Computed values

According to r2SCAN+rVV10, ZrLi₂Rb₂Te₄ (No. 21) has a formation enthalpy of -1.20 eV per atom.
According to r2SCAN meta-GGA, Ga₄Ru₅Nb (No. 123) has a formation enthalpy of -0.38 eV per atom.
At the r2SCAN+rVV10 level, thiophosphoryl fluoride (No. 14) shows a formation enthalpy of -2.12 eV per atom.
According to r2SCAN meta-GGA, Ga₃Rh₂Y (No. 63) has a formation enthalpy of -0.81 eV per atom.
According to r2SCAN meta-GGA, Ni₁₂Co₃Cr (No. 123) has a formation enthalpy of 0.02 eV per atom.
At the r2SCAN+rVV10 level, VNi₂Te₂Se (No. 11) shows a formation enthalpy of -0.43 eV per atom.
According to r2SCAN meta-GGA, Cu₃Ni₂Sc₄ (No. 164) has a formation enthalpy of -0.28 eV per atom.
At the r2SCAN meta-GGA level, Zr₃HfN (No. 31) shows a formation enthalpy of -0.82 eV per atom.
At the r2SCAN meta-GGA level, Sc6Rh5Si (Cmmm) shows a formation enthalpy of -0.97 eV per atom.
At the r2SCAN meta-GGA level, In₄Ba₉N (No. 87) shows a formation enthalpy of -0.48 eV per atom.
According to r2SCAN meta-GGA, SrCe2Se2F4 (I4/mmm) has a formation enthalpy of -3.57 eV per atom.
According to r2SCAN+U+rVV10, LiFe3Cl8 (C2/m) has a formation enthalpy of -1.31 eV per atom.
At the r2SCAN+rVV10 level, CsS₂ (No. 122) shows a formation enthalpy of -0.84 eV per atom.
At the r2SCAN+rVV10 level, AuRb₄OI (No. 63) shows a formation enthalpy of -1.04 eV per atom.
At the r2SCAN+rVV10 level, TiU₂Cs₂S₆ (No. 12) shows a formation enthalpy of -1.72 eV per atom.
According to r2SCAN meta-GGA, Pd5Cu (C2/m) has a formation enthalpy of -0.03 eV per atom.
At the r2SCAN meta-GGA level, W5Mo4Cr (P4/mmm) shows a formation enthalpy of 0.04 eV per atom.
At the r2SCAN+U level, Be₂CuBaF₈ (No. 12) shows a formation enthalpy of -3.29 eV per atom.
At the r2SCAN+rVV10 level, GaZn₂NaBr₆ (No. 15) shows a formation enthalpy of -1.03 eV per atom.
According to r2SCAN meta-GGA, Mn4ZnGaN2 (P-6m2) has a formation enthalpy of -0.40 eV per atom.
At the r2SCAN meta-GGA level, Ti₂SrSb₂O (No. 123) shows a formation enthalpy of -1.53 eV per atom.
According to r2SCAN+U, V₃ScSr₄O₁₂ (No. 139) has a formation enthalpy of -3.09 eV per atom.
According to r2SCAN meta-GGA, Sn₂Cu₂La (No. 12) has a formation enthalpy of -0.51 eV per atom.
At the r2SCAN meta-GGA level, BaLaAgSi3 (Fmmm) shows a formation enthalpy of -0.60 eV per atom.
At the r2SCAN+rVV10 level, Tl5TaS4Cl2 (Amm2) shows a formation enthalpy of -0.88 eV per atom.
According to r2SCAN meta-GGA, MgHfIn (P63/mmc) has a formation enthalpy of -0.16 eV per atom.
At the r2SCAN meta-GGA level, Cr₂B₃ (No. 63) shows a formation enthalpy of -0.37 eV per atom.
At the r2SCAN+rVV10 level, Nb₄H₃Se₂S₆ (No. 187) shows a formation enthalpy of -1.01 eV per atom.
According to r2SCAN+rVV10, ordered Ag₂Se₀.₅S₀.₅ (No. 109) has a formation enthalpy of 0.01 eV per atom.
According to r2SCAN meta-GGA, Rh₆MoTa (No. 123) has a formation enthalpy of -0.43 eV per atom.
According to r2SCAN meta-GGA, Mg2Zn3Si (R-3m) has a formation enthalpy of -0.01 eV per atom.
According to r2SCAN+rVV10, CuPrSrTe₃ (No. 63) has a formation enthalpy of -1.41 eV per atom.